amorphous In2O3, O atom (neighbours In at 2.08 Å (which has 5 O), In at 2.09 Å (6 O), In at 2.21 Å (5 O); 3.61 Å from the defect) at an O vacancy (charge 0; the missing O was bonded to 3 In; nearest metals In at 1.9 Å, In at 2.4 Å, In at 3.1 Å, In at 3.7 Å and In at 3.8 Å)
functional: r²SCAN
remark: such values missed their lab check; a learned potential made the glass; the structure isn't a minimum in HSE06; it may ionize in a larger cell; includes a lasting rearrangement of the glass
¹⁷O quadrupole coupling constant (C_Q): 4.61 MHz
EFG asymmetry parameter η: 0.39

amorphous Si2N2O with surface coverages of 1.7 nm⁻² for NH2, 3.4 nm⁻² for OH and 3.4 nm⁻² for NH, reaction Ru(tmm)(CO)3 → Ru(tmm)(CO)2* + CO (Ru(tmm)(CO)3 = tricarbonyl(trimethylenemethane)ruthenium) at a full inhibitor layer of (dimethylamino)trimethylsilane (bound by SiMe3(NMe2) + H* → SiC3H9* + C2H7N; 2.5 per nm²), less one molecule per cell,, supercell area 1.18 nm², p_gas = 10 Pa
functional: transition-state theory on ωB97M-V//r2SCAN+rVV10
remark: not checked against measurements; its edge-sharing tetrahedra may be unusually reactive; one patch of a glass that a learned potential made; the slab has a lower form; with estimated vibrations
Arrhenius activation energy of the surface reaction starting from the adsorbed state at 250 °C: 1.66 eV
lg(k/s⁻¹) for the reaction starting from the adsorbed state, 250 °C: -2.2
log10 of the backward rate constant (s⁻¹) at 250 °C: 6.5
kB T² d ln k_des/dT for the gaseous product at 250 °C: 0.26 eV
log10(k_des/s⁻¹) of the gaseous product at 250 °C: 10.8
log10 of the reaction probability per surface collision at 250 °C: -14.2

wurtzite-type GaN with neodymium substituted on 33.3% of the cation sites, fully relaxed Ga32Nd16N48 supercell, one special quasi-random structure
functional: r2SCAN+rVV10
mean atomic charge of Ga from Bader analysis: 1.60 e
mean atomic charge of Nd from Bader analysis: 1.86 e
mean atomic charge of N from Bader analysis: -1.69 e

interstitial H2 in amorphous In-Zn-O (In:Zn = 1:5), mean over sites next to voids
functional: DD-PBE0 + transition-state theory with r2SCAN prefactors
remark: a learned potential made the glass; not checked against measurements
log10 k, k in s⁻¹, for the lowest-barrier conversion H2 → one H on metal + one hydroxyl, charge state 0, 100 °C: 6.4
log10 k, k in s⁻¹, for the lowest-barrier conversion H2 → one H on metal + one hydroxyl, charge state 0, 250 °C: 7.9
log10 k, k in s⁻¹, for the lowest-barrier conversion H2 → one H on metal + one hydroxyl, charge state 0, 400 °C: 8.8

gaseous SnCl2(NiPr2), name: dichloro(diisopropylamido)tin
functional: ωB97M-V//ωB97X-D3(BJ)
remark: not checked against measurements
AEA: 3.11 eV

halite-type AlN with erbium replacing 33.3% of the host cations, fully relaxed Al32Er16N48 supercell, one special quasi-random structure
functional: r2SCAN+rVV10
V/N_cation: 21.60 Å^3

removal of one fluorine atom from an isolated IrF2Cl2 molecule to leave IrFCl2
functional: r2SCAN-D4//ωB97X-D3(BJ)
remark: not checked against measurements
bond dissociation energy at 0 K: 3.81 eV

Al5Mo [R-3c], interstitial Al
functional: RPBE
remark: the same calculation in r2SCAN missed its lab check on diffusion in compounds
activation energy for migration within the ab plane: 0.25 eV
activation energy for diffusion in the basal plane (formation + migration), stoichiometric crystal at 300 °C: 4.53 eV

monoclinic (P21/c) ZrO2 with Ga on 12.5% of the cation sites and F on 6.25% of the anion sites, stress-free, one quasi-random Zr28Ga4O60F4 cell
functional: HSE
remark: not checked against measurements
smallest of the three pseudocubic lattice parameters: 5.137 angstrom
length of the middle pseudocubic axis: 5.150 angstrom
pseudocubic long-axis length: 5.343 angstrom

the gas-phase dissociative ionization e⁻ + AlMe(NHtBu) → Al(NHtBu)⁺ + CH3 + 2 e⁻
functional: CCSD(T)//ωB97X-D3(BJ)
remark: not checked against measurements
0 K thermochemical threshold energy: 9.53 eV

Si–O bond cleavage in Si(OH)3-OSn(OH)3 (tin silicate cluster model) by HF2⁻ in aqueous solution, associative pathway, 3 additional explicit waters, etchant concentration 1 mol/L
functional: ωB97M-V/SMD//B3LYP-D4
remark: this method missed its lab check; the metal has fewer neighbors than in many solids, so may react far more easily than its film; the metal may hold too few waters; forms with a further bridge, which can be much lower, were left out
Δ‡G at 25 °C (greatest increase from the reactants or any preceding local minimum): 43.2 kJ mol⁻¹
log10 of the pseudo-first-order Eyring rate constant per bond in s⁻¹ at 25 °C and 1 mol/L etchant: 5.2

SiO2(101) (α-cristobalite, 4.9 single silanols/nm²), band of the O-H stretch of OH bonded to Hf and Si (one mode per cell) at the reacting site after the step Hf-O-H* + SiH3(NiPr2) → Hf-O-SiH3* + HNiPr2 (earlier: HfCl4 binds at O-H and loses Cl as HCl, then H2O replaces the grafted group's Cl with OH, releasing HCl (three times)), 1.6 nm² surface cell
functional: r2SCAN+rVV10
remark: not checked against measurements; the product may have lower forms
IR band intensity per simulation cell (electric field along the surface normal): 14 km/mol

the reactant complex of the gas-phase protolysis MoH2Cp2 + HCl → MoH2CpCl + CpH, singlet
functional: ωB97X-D3(BJ)
entropy with respect to the infinitely separated reactants (298 K, 1 bar): -126.8 J/(mol K)
overall charge on the first reactant's atoms by Hirshfeld (stockholder) partitioning: 0.10 e

hydrogen adatom on copper (110)
functional: GGA-PBEsol
remark: not checked against measurements
atomic adsorption energy with respect to the isolated atom (negative means binding): -2.637 eV

amorphous Ga-Zn mixed oxide with a molar Ga-to-Zn ratio of 5:1, Ga atom (neighbours O at 1.88, 1.92, 2.00, 2.01 and 2.03 Å; nearest metal Ga at 2.85 Å; 4.36 Å from the defect) at an O vacancy holding two H (charge +1; as H2; the missing O was bonded to 3 Ga; nearest metals Ga at 1.7 Å, Ga at 2.6 Å, Ga at 2.8 Å, Ga at 2.9 Å and Ga at 3.4 Å)
functional: r²SCAN
remark: not checked against measurements; a learned potential made the glass; this method's Ga and In couplings were 30 to 70% too small in two measured radicals; the isotropic part lacks core polarization; this form is never the stable one in HSE06
A_iso(⁶⁹Ga): 81.8 MHz
⁶⁹Ga principal HFCC (smallest in magnitude): 79.3 MHz
⁶⁹Ga hyperfine tensor eigenvalue of second-largest magnitude: 79.4 MHz
largest-magnitude principal value of the ⁶⁹Ga hyperfine tensor: 86.7 MHz

a-InGaZnO (In:Ga:Zn = 1:1:2), O atom (bonded to 2 Ga and 1 Zn; 3.13 Å from the defect) at interstitial H (charge +1; as a hydroxyl; nearest metals Ga at 2.4 Å, Zn at 2.6 Å, Zn at 2.8 Å, Ga at 2.8 Å and In at 3.0 Å)
functional: HSE06 on r2SCAN geometries
remark: such values missed their lab check; a learned potential made the glass
¹⁷O quadrupole coupling constant (C_Q): -4.36 MHz